DFT results

titanium cobalt silicide (TiCo6Si5) (No. 65)
functional: DFT-PBEsol
density of states within about 0.4 eV of the Fermi level: 0.763 states/eV per atom
spin polarisation near the Fermi level: -4.28 %
largest spin moment on one atom: 0.232 μB

S2 Se1 Sn5 Te2 (No. 166), +1.6% biaxial strain in the (0001) plane, other dimensions held
functional: DFT-r2SCAN
energy relative to the unstrained cell: 4.917 meV/atom
mean in-plane stress, positive in tension: 1.750 GPa

intermetallic RuPtNiAl (No. 216)
functional: DFT-PBEsol
theoretical band gap: 0.00 eV

1T-NbSe2, +2.4% uniaxial strain along [11-20]
functional: GFN1-xTB (tight binding)
theoretical band gap: 0.00 eV
lab value: unstrained NbSe2 (trigonal prismatic polymorph): band gap = 0 eV (a metal, no gap)

manganese iron carbide (Mn5FeC2) (No. 31)
functional: DFT-r2SCAN
longest distance from C to its first shell of neighbours: 2.003 Å

Al2 As5 B1 Ga2 (No. 160), -2.4% uniaxial strain along [0001]
functional: GFN1-xTB (tight binding)
volume: 20.6 Å³/atom

intermetallic IrRu8 (No. 139)
functional: optB88-vdW
remark: doubtful: it includes the strain energy of another functional's geometry
energy of formation: 0.08 eV/atom

intermetallic Y2Zn2In (No. 127)
functional: DFT-PBEsol
remark: doubtful
density of states within about 0.2 eV of the Fermi level: 0.888 states/eV per atom

IrBiSe (P213), +1.6% uniaxial strain along [111], other dimensions held
functional: DFT (LDA)
theoretical band gap: 0.52 eV

silver aluminum sulfide (AgAlS2) (No. 156), +1.5% shear strain between [1-100] and [0001]
functional: TASK
remark: doubtful
mean electron mass: 0.27 m_e

C2H12B2N2 (No. 14)
functional: rVV10
remark: doubtful
mean electron mass: 1.37 m_e

manganese hafnium tungsten oxide (Mn2HfWO8) (No. 65)
functional: MS-PBEl
energy of formation: -2.24 eV/atom

thorium zirconium titanium oxide (ThZrTiO6) (No. 8), +1.6% uniaxial strain along [100]
functional: DFT-PBEsol
volume: 13.7 Å³/atom

intermetallic Ti3Mo2Al (No. 123), at 8 GPa
functional: DFT (LDA)
volume: 14.5 Å³/atom

intermetallic Co4NiCu5 (No. 156)
functional: DFT-r2SCAN
theoretical band gap: 0.00 eV

Nb2Co3Al (P4/mmm)
functional: DFT-PBEsol
energy of formation: -0.28 eV/atom

Ba2Au2AsSb (P-6m2)
functional: DFT (LDA)
remark: doubtful: it includes the strain energy of another functional's geometry
energy of formation: -0.94 eV/atom

Cl3 I1 (No. 2)
functional: rev-vdW-DF2
hole mass (harmonic mean over directions): 2.078 m_e

rubidium calcium magnesium antimonide (Rb2CaMgSb2) (No. 115)
functional: GW (G₀W₀@PBEsol)
theoretical band gap: 1.82 eV

magnesium nickel boride (MgNi2B2) (No. 139)
functional: MACE-MPA-0 (machine-learned potential)
elastic constant C44: 87.98 GPa
Poisson's ratio (Hill average): 0.280
longitudinal speed of sound in a polycrystal: 7.224 km/s
transverse speed of sound in a polycrystal: 3.992 km/s
elastic Debye temperature: 617.8 K

HfZrO4 (Cmmm)
functional: SevenNet-0 (machine-learned potential)
energy relative to the I41/a structure: -15.82 meV/atom

SnC (P63mc)
functional: DFT (LDA)
volume: 15.8 Å³/atom

barium strontium hafnium oxide (BaSr3Hf4O12) (No. 38)
functional: LAK
remark: doubtful
hole mass (harmonic mean over directions): 1.973 m_e

As1 Cu1 N2 (No. 5)
functional: PET-MAD-S 1.6 (machine-learned potential)
volume: 11.4 Å³/atom